Calculated properties

HCOO_ad on the iridium (111) facet already bearing Cp ligands at a surface density of 1.9 nm⁻², slab area 1.61 × 10⁻¹⁴ cm² per cell by optB88-vdW//rev-vdW-DF2 (remark: the same calculation in rev-vdW-DF2 missed its lab check on clean surfaces; the layer has a lower arrangement that the search missed) => formation energy (against H2O(g), CH4(g) and H2(g)) 1.01 eV
HCOOH* + F* → HCOO* + HF* on Rh(111) (9.9 F/nm² precoverage), slab area 1.01 × 10⁻¹⁴ cm² per cell by rev-vdW-DF2 (remark: this method missed its lab check on clean surfaces' barriers; only an estimate, as no saddle converged) => activation barrier from the separately adsorbed reactants 0.55 eV
orthorhombic (Pca2_1) HfO2(001) ferroelectric capacitor with W(110) electrodes at zero bias, 8 cation planes thick, bcc W strained to fit the film, abrupt single-domain model, polarization counted from cubic fluorite, with 1/2 H added for each outermost cation at its top interface, polarized away from the top interface by PBEsol with a finer k-mesh on r2SCAN+rVV10 geometries (remark: the same calculation in HSE06 missed its lab check) => electron barrier (interface that the polarization points away from) 1.69 eV, electron barrier (interface that the polarization points toward) 2.00 eV, hole barrier (interface that the polarization points away from) 2.70 eV, hole barrier (interface that the polarization points toward) 2.40 eV
clean Al(111) surface, band of the Al-N stretch of N bonded to Al, two C and Hf (mixed with the motion of the slab's own bonds; one mode per cell) at the reacting site after the step Hf(NMe2)4 → Hf(NMe2)3* + NMe2*, computational cell 1.1 nm² in area by r2SCAN+rVV10 (remark: not checked against measurements; the product may have lower forms) => infrared intensity (per cell, field normal to the surface) 1.0 km/mol
wurtzite AlN in P6_3mc, Hf_Al–Ti_Al pair, charge +1, spin 1/2, about Cs symmetry, nucleus: Al with 4 N at 1.88 to 1.93 Å, 2.99 Å from the atom with the most spin by HSE (remark: the isotropic part lacks core polarization) => isotropic ²⁷Al hyperfine coupling a 23.2 MHz, axial ²⁷Al hyperfine coupling b (A∥ = a + 2b) 1.08 MHz
slab model of the antipolar orthorhombic Pbca Hf0.5Zr0.5O2 (100) surface (free-standing, 6 cation layers), indexing cell: 10.0 × 5.2 × 5.1 Å, cation order: alternating Hf/Zr planes, NH3 coverage: 2 per 27 Å² cell on each face by one-shot HSE06 on r2SCAN+rVV10 orbitals and geometries (remark: not checked against measurements) => surface energy (mean of both faces, relative to the crystal and free NH3 at 0 K) 0.62 J/m², energy relative to the bulk monoclinic (P21/c) phase and free NH3 at 0 K 224.9 meV per cation, energy of the crystal that it was cut from relative to the bulk monoclinic (P21/c) phase 54.8 meV per cation
amorphous ternary oxide containing indium and zinc in a mole ratio of 1 to 1, hydroxyl's O at interstitial H (charge +1) by HSE06 ΔSCF on r2SCAN geometries (remark: a learned potential made the glass; some sites aren't minima in HSE06; some sites include a lasting rearrangement of the glass) => scatter (1σ) of the core-level O 1s binding-energy shift (over 28 sites) 0.40 eV
bixbyite Y2O3, point defect Cu_Y, charge 0, spin 1, on the Y site with 6 O at a mean 2.28 Å, about S6 symmetry, nucleus: Cu with 6 O at 2.13 Å, part of the defect and with the most spin by r2SCAN on HSE06 geometries (remark: not checked against measurements) => quadrupole coupling eQVzz/h of ⁶³Cu 3.56 MHz
hydroxylated α-Al2O3(1-102), with 4.1 terminal OH and 4.1 bridging OH per nm², after adsorbing 0.8 HF per nm², reaction HF(g) → HF(surface, split or whole), periodic surface cell, 1.22 nm² in area by HSE06//r2SCAN+rVV10 (remark: not checked against measurements; the starting surface has a lower form) => mean reaction energy (from zero up to this coverage) -2.30 eV
interstitial Mg in amorphous Cu50Zr50, relaxed from the largest voids, site-averaged by RPBE on r2SCAN geometries (remark: the same calculation in r2SCAN missed its lab check; a learned potential made the glass; single hops understate the barrier to diffusion) => barrier of the easiest single hop 0.64 eV
w-ZnO with 4.17% Y and 2.08% compensating vacancies on the cation sublattice, zero pressure, one Zn45Y2O48 SQS by DFT-LDA (remark: the same calculation in HSE06 missed its lab check) => calculated band gap (counting any defect levels) 0.93 eV
stack of HfO2 (monoclinic, (010) orientation) between TiN(001) electrodes with its oxygen content raised by 7.5 atoms/nm², N atom (bonded to 4 Ti at 2.02 to 2.17 Å and 1 Al at 2.06 Å; bonded to the added Al; 0.3 Å into the electrode from the electrode's outer plane) at Al on Ti's site (in the electrode's outer plane) in a stack by r2SCAN ΔSCF (remark: atoms' shifts narrowly missed their lab check; one small model of the interface) => core-level N 1s binding-energy shift (relative to the same atom without the defect) -0.26 eV
pristine GaAs(001) c(4×4)β, reaction AsH2C(CH3)3(g) → AsHC(CH3)3* + H* (dissociative adsorption) at the two atoms of one dimer (bare As and bare As), middle dimer of the dimer group, 1.28 nm² slab cell by r2SCAN+rVV10 (remark: this method missed its lab check on barriers; other bonds change too) => reverse barrier 0.78 eV
wurtzite GaN in P6_3mc, Fe_Ga–N_i pair, charge 0, Cs symmetry, local vibrational mode: the 3rd highest of 4, in a phonon gap by r²SCAN (remark: its lab check passed, but had no case like this) => harmonic wavenumber 474 cm-1, harmonic wavenumber (¹⁵N in place of ¹⁴N at the defect's N) 470 cm-1, harmonic wavenumber (¹⁵N in place of ¹⁴N at an N 1.32 Å from the defect's N) 467 cm-1
Ge(100)-(2×1), with one H on each dimer atom, etch step (*Ge)2(*GeH)Ge• + CH3Cl(g) → (*Ge)2(*GeH)GeCl + CH3(g) (the dangling bond taking Cl from CH3Cl), 1.28 nm² cell by transition-state theory on HSE06-D3(BJ)//r2SCAN+rVV10 with a ωB97M-V cluster correction (remark: r2SCAN+rVV10 missed its lab check on barriers; semilocal DFT tends to lower or remove radicals' barriers) => log10 of the rate of crossing the barrier in s⁻¹ (from the gas at 1 Torr, per free site, 25 °C) -6.1, log10 of the rate of crossing the barrier in s⁻¹ (from the gas at 1 Torr, per free site, 250 °C) -1.9, log10 of the rate of crossing the barrier in s⁻¹ (from the gas at 1 Torr, per free site, 600 °C) 0.6, log10 of the rate constant of crossing the barrier in s⁻¹ (from the adsorbed state, 25 °C) -0.8, log10 of the rate constant of crossing the barrier in s⁻¹ (from the adsorbed state, 250 °C) 5.0, log10 of the rate constant of crossing the barrier in s⁻¹ (from the adsorbed state, 600 °C) 8.2
fluorinated monoclinic ZrO2(001), with 7.5 bridging F per nm², recoil ejection of Zr from the surface, kick along the outward normal to the Zr atom, which has 4 Zr-O and 2 Zr-F bonds to the surface and lies 1.14 Å below the highest atom, 1.07 nm² cell at 0 K by r²SCAN (remark: not checked against measurements; the free atom's calculated spin isn't the real one's) => frozen-atom removal energy (to take neutral Zr far away with every atom frozen) 24.42 eV
interstitial H in amorphous In-Ga-Sn oxide (In:Ga:Sn = 1:1:1) by HISS (remark: a learned potential made the glass; leaves out levels buried in the valence band) => standard deviation over sites of the filled Kohn-Sham level of H (charge -1) 0.28 eV
gaseous Ta(CH2SiMe3)Cl4, name: tetrachloro(trimethylsilylmethyl)tantalum by ωB97M-V//ωB97X-D3(BJ) => change in the anion's energy on relaxing from the neutral's geometry -0.28 eV
amorphous-Al2O3/β-Ga2O3(-201) stack, Al atom (bonded to 6 O at 1.91 to 2.14 Å; 3.5 Å from the defect's centre; 4.6 Å into the amorphous Al2O3 from the other interface) at interstitial H (charge +1; 4.5 Å into the amorphous Al2O3 from the interface) in a stack by PBEsol ΔSCF on HSE06 geometries (remark: atoms' shifts narrowly missed their lab check; one small model of the interface; the glass has partly ordered; includes a wider rearrangement of the stack; the frozen core made Al's shifts 12% off in test molecules) => core-level Al 2p binding-energy shift (relative to the same atom without the defect) 0.60 eV, initial-state part of the Al 2p shift (relative to the same atom without the defect) 0.65 eV, final-state (screening) part of the Al 2p shift (relative to the same atom without the defect) -0.05 eV
GeTe in R3m, polar rhombohedral structure, in biaxial tension in (10-10), equal strains in the plane, free along its normal by r²SCAN (remark: past the first instability in r2SCAN) => strain normal to the plane (at 18% biaxial strain) -11.8 %, strain normal to the plane (at 20% biaxial strain) -13.3 %, strain normal to the plane (at 22% biaxial strain) -14.8 %
amorphous Al2SiO5, reaction Si-O + HCl → Si-Cl + H-O of one molecule with one Si-O bond, at one 1.6 Å bond picked for a low transition state, with the attacked Si bonded to 4 O, and the leaving O to 1 Si and 1 Al at an angle of 115° to the bond, in the product by r2SCAN+rVV10 (remark: a learned potential made the glass; other bonds change too; the molecule falls apart with no barrier; the attacked bond doesn't fully break) => Bader charge of the attacked Si 3.22 e, Bader charge of the leaving O -1.51 e, Bader charge of the molecule's Cl -0.79 e, Bader charge of the transferred H 0.68 e
O/Mo(110) (2×1), θ = 0.5 ML, threefold-hollow adsorption, one impact of a neutral 50 eV Ar atom, 0° incidence, targeted 0.1 Å from the highest atom, which is O, passing 0.10 Å from O 1.1 Å over the top and 1.65 Å from Mo level with the top, 0 K slab, when the force on the projectile peaks by r²SCAN (remark: not checked against measurements; one trajectory, not a mean) => potential energy (relative to the slab at rest and the projectile far away) 19.90 eV
H interstitial in amorphous Ga-Zn-O (Ga:Zn = 1:5), realization no. 5 of the 150-atom cell by HSE06 (relaxed in HSE06) + transition-state theory with r2SCAN prefactors (remark: a learned potential made the glass; the activation energy is too high, to judge by measurements) => log10 of the defect's diffusivity in cm²/s (charge +1, at 100 °C) -17.8
thermal ALD of Co on Co(0001) from Co(CH2CHCH2)(CO)3, then HCHO, doses: 10 Pa for 2 s then 100 Pa for 10 s, with 5 s purges by a mean-field microkinetic model on r2SCAN+rVV10//rev-vdW-DF2 (worse than guessing on published processes) (remark: this model missed its lab check; the model has no sink for the precursor's carbon, so any that stays limits growth; saturation is unsure, as dense layers rebuild the surface; unlimited, CVD-like growth from an endless supply of gas, with solid C favoured) => net Co growth per cycle (200 °C) 0.36 atoms/nm²
rhombohedral LaAlO3 in R-3c, Zn on Al's site, in its lowest form at each charge by DD-r2SCAN (remark: not checked against measurements) => transition level above valence band (0/-1) 0.85 eV
aqueous half-reaction [PtCl2(OH)4]²⁻ + 2 H⁺ + 2 e⁻ → [PtCl2(OH)2]²⁻ + 2 H2O by LC-ωPBE-D3(BJ)/SMD//B3LYP-D4 with no outer waters (remark: the same calculation in ωB97M-V/SMD missed its lab check; the method's mean absolute error on like measurements is 0.44 V) => standard reduction potential vs SHE 1.06 V
aqueous-phase reaction between CH3C(O)OOH and SiH3(NH2) forming CH3COOH and SiH2(OH)(NH2), 1 molar in pure water, molecules treated as undissociated, explicit solvent omitted by PBE0-D3(BJ)/SMD//B3LYP-D4 (remark: checked against only a few measurements) => Gibbs energy of reaction at 25 °C -433.8 kJ/mol
SiO2(101) (α-cristobalite, 4.9 NH2/nm²), band of the antisymmetric N-H stretch of weakly hydrogen-bonded NH2 bonded to Si (2 modes per cell) at the reacting site after the step N-H* + HfCl4 → N-HfCl3* + HCl, computational cell 1.6 nm² in area by GGA-PBEsol (remark: not checked against measurements; one of several forms of this termination; the product may have lower forms) => infrared intensity (per cell, field normal to the surface) 14 km/mol
gaseous Sn(CH3)2F2 by ωB97X-D3(BJ) => dipole moment 4.37 D
an N vacancy near the interface of Si3N4 on the polar faces of GaN, 1.4 Å into the GaN from interface 1, the Ga face, (0001), of GaN against Si3N4 by HSE (remark: one site in one model; a metastable level; this method missed its lab check) => transition level above valence band of GaN (+3/+2) 0.53 eV, transition level above valence band of GaN (+2/+1) 0.36 eV
diamond cubic Si in Fd-3m, In_Si–Ni_i pair, μ_tot(q = 0) = 1 μB, μ_tot(q = -1) = 0 μB, q = -1 in a metastable atomic configuration by DD-r2SCAN + one-dimensional multiphonon theory with HSE06 coupling (remark: other routes probably dominate; depends on where the coupling is taken; such values missed their lab check badly, and real capture can be far faster) => direct multiphonon capture cross-section at 300 K (electron capture at charge 0) 4.2e-22 cm²
amorphous-phase Ga2O3, Ga atom (bonded to 4 O; 2.49 Å from the defect) at an O vacancy (charge +2; the missing O was bonded to 3 Ga; nearest metals Ga at 1.8 Å, Ga at 2.5 Å, Ga at 2.5 Å, Ga at 2.5 Å and Ga at 3.1 Å) by HSE06 on r2SCAN geometries (remark: such values missed their lab check; a learned potential made the glass; includes a lasting rearrangement of the glass) => quadrupole coupling C_Q of ⁷¹Ga -14.0 MHz